Within r2SCAN meta-GGA, hexagonal Ga2YbN2 in #194 is found to have a net magnetic moment of 0.00 μB per atom.
monoclinic CrF2 in #14 was studied in r2SCAN+U, where its shear modulus equals 21 GPa and its Young's modulus equals 58 GPa.
Within r2SCAN meta-GGA, rhombohedral Au5Cu9 in #166 is found to have a formation energy of 0.06 eV per atom.
In5B6Se6 in P-1 was studied in r2SCAN meta-GGA, where its theoretical least direct gap equals 0.85 eV.
Within r2SCAN meta-GGA, Sc2Rh6B in Fm-3m is found to have a net magnetic moment of 0.00 μB per atom.
Within HSE06 hybrid DFT, cubic PbTe2 in #205 is found to have a theoretical least direct gap of 1.15 eV.
Si4B12O13 in P-3m1 was studied in r2SCAN meta-GGA, where its net magnetic moment equals 0.00 μB per atom.
Within Boltzmann equation in PET-MAD, on a structure that the potential relaxed and DFT didn't, with Sn's mass set to 178.5, orthorhombic SnHfO4 in #65 (temperature: 300, mass of: Sn, mass: 178.5) is found to have a mean lattice thermal conductivity at 300 K by the Boltzmann equation in a learned potential, with one element's mass changed of 33.59 W/(m K), a lattice thermal conductivity in its best direction at 300 K by the Boltzmann equation in a learned potential, with one element's mass changed of 44.26 W/(m K), a lattice thermal conductivity in its worst direction at 300 K by the Boltzmann equation in a learned potential, with one element's mass changed of 27.71 W/(m K), a ratio of the best direction's lattice thermal conductivity to the worst's at 300 K by the Boltzmann equation in a learned potential, with one element's mass changed of 1.60, a mean lattice thermal conductivity with one isotope of each element at 300 K by the Boltzmann equation in a learned potential, with one element's mass changed of 34.62 W/(m K) and a mean width of the phonons, as a share of their frequency, at 300 K by the Boltzmann equation in a learned potential, with one element's mass changed of 1.03 %.
trigonal Al2InAuPd2Ti3Li2 in #156 was studied in B3LYP, where its volume equals 18.4 Å³ per atom.
Within HSE06 hybrid DFT, tetragonal ZnMgS2 in #115 (temperature: 300) is found to have a lattice thermal conductivity in its best direction at 300 K by the Boltzmann equation in HSE06 of 18.69 W/(m K), a mean lattice thermal conductivity with one isotope of each element at 300 K by the Boltzmann equation in HSE06 of 18.41 W/(m K), a share of the heat-carrying phonons' scattering that is by four-phonon collisions at 300 K by the Boltzmann equation in HSE06 of 9.1 %, a free path beyond which half of the heat is carried at 300 K by the Boltzmann equation in HSE06 of 90.1 nm, a lattice thermal conductivity along a at 300 K by the Boltzmann equation in HSE06 of 18.69 W/(m K) and a lattice thermal conductivity along b at 300 K by the Boltzmann equation in HSE06 of 18.69 W/(m K).
monoclinic WTi2O7 in #12 was studied in r2SCAN+U, where its bulk modulus equals 156 GPa.
Within the Bethe-Salpeter equation (on r2SCAN's bands), LiPaO3 in R-3c (gap: G0W0) is found to have a binding energy of the lowest singlet exciton by the Bethe-Salpeter equation of 1.067 eV, a height of the first bright exciton above the lowest singlet of 319 meV, a separation of the lowest singlet from the first that isn't dark of 241 meV, a total oscillator strength of the first bright exciton of 0.13 per nm³, a best-polarised oscillator strength of the first bright exciton of 0.4 per nm³ and a height of the lowest singlet exciton above the lowest triplet of 211.2 meV.
Within r2SCAN+rVV10, MgBe4Se5 in I-4 is found to have a density of 4.06 g/cm³, an energy above competing phases of 42 meV/atom and a cohesive energy of 4.09 eV/atom.
the (10-10) w-BAs surface was studied in r2SCAN meta-GGA, where its surface energy equals 1.25 J/m².
Ge3Se4 in R-3m was studied in optB86b-vdW, where its formation energy equals -0.22 eV per atom.
hexagonal ScTlSe2 in #194 (temperature: 300, bands: hse06, carriers: electrons, doping: 19) was studied in strained cells' levels (r2SCAN, without spin-orbit coupling), where its electrons' deformation potential equals 1.8 eV.
Within HSEsol, BaHf2SnS6 in Pmn21 is found to have a theoretical band gap of 1.50 eV.
hexagonal Be4Pb2O7 in #186 was studied in r2SCAN meta-GGA, where its shear modulus equals 90 GPa and its Young's modulus equals 231 GPa.
Sr2AgInP2H2 in P21/m was studied in r2SCAN meta-GGA, where its density equals 4.84 g/cm³ and its cohesive energy equals 3.18 eV/atom.
GeSiC2 in P-4m2 was studied in r2SCAN meta-GGA, where its volume equals 11.1 Å³ per atom.
Within strained cells' levels (r2SCAN, without spin-orbit coupling), trigonal SnKSb in #156 (temperature: 600, bands: hse06, carriers: electrons, doping: 19) is found to have an electrons' deformation potential of 1.8 eV.
rhombohedral ZrScGeTe in #160 (spin-orbit: if heavy) was studied in the Boltzmann equation for a metal (r2SCAN, scaled by Ziman's formula, with PBEsol's spin-orbit correction), where its phonon-limited resistivity at 77 K by Ziman's formula in r2SCAN, with any correction for spin-orbit coupling equals 5.27 μΩ cm.
monoclinic BaPTe3 in #14 (temperature: 300) was studied in r2SCAN meta-GGA, where its lattice thermal conductivity in its best direction at 300 K by the Boltzmann equation in r2SCAN equals 0.74 W/(m K), its mean lattice thermal conductivity with one isotope of each element at 300 K by the Boltzmann equation in r2SCAN equals 0.57 W/(m K), its share of the heat-carrying phonons' scattering that is by four-phonon collisions at 300 K by the Boltzmann equation in r2SCAN equals 9.0 %, its free path beyond which half of the heat is carried at 300 K by the Boltzmann equation in r2SCAN equals 20.2 nm, its lattice thermal conductivity along a at 300 K by the Boltzmann equation in r2SCAN equals 0.64 W/(m K) and its lattice thermal conductivity along b at 300 K by the Boltzmann equation in r2SCAN equals 0.47 W/(m K).
the (201) tetragonal InCd surface in #123 was studied in r2SCAN+rVV10, where its surface energy equals 0.58 J/m².